crystal  symmetry  functional  volume [Å^3/atom]
Au2BeSiS4  I-4  DFT-PBEsol  18